TiIrGe in P-62m by HSE06 -> lowest Γ-point phonon frequency excluding acoustic modes (imaginary reported as negative) -73.19 1/cm
AlIn2TiO6 in R3, No. 146 by LAK -> theoretical electronic band gap 0.00 eV
TcCsF6 in R-3m, No. 166, +3% (0001) biaxial strain by PET-OMat-S (machine-learned potential) -> strain-induced change in total energy 1.532 meV per atom, half-trace of the in-plane stress tensor (compression negative) 0.361 GPa
Pt3Ag2IrMo2 in Pmm2, No. 25, uniaxially strained by -3% along [001] by PET-OMat-S (machine-learned potential) -> mean atomic volume 15.5 Å³/atom
IrN2 in P21/c, No. 14 by HSE12 -> theoretical electronic band gap 1.29 eV
Sn4LiCsCl10 in I422, No. 97 by r2SCAN -> formation energy -1.35 eV per atom
Mo3S2Se4 in Cm, No. 8 by HSE06+D3(BJ) -> theoretical direct gap Eg,dir 1.991 eV
CuBC4N4 in P-43m, No. 215 by HSE06 (remark: doubtful) -> reciprocal of the direction-averaged inverse hole effective mass 4.760 m_e
CaAl2Po4 in I422 by TASK -> electron effective mass 0.30 m_e
Sc4SbTe4 in C2/m, No. 12 by HISS -> mean atomic volume 27.7 Å³/atom
Sn2AuPd9 in P4/mmm, No. 123 by r2SCAN -> C33 203.8 GPa, C44 59.03 GPa, Poisson's ratio (Hill) 0.392, polycrystalline longitudinal sound velocity 4.270 km/s, polycrystalline transverse sound velocity 1.798 km/s, Debye temperature from elastic constants 240.9 K
PtFe7 in I4/mmm, No. 139 by N12 -> net magnetic moment μ 2.28 μB/atom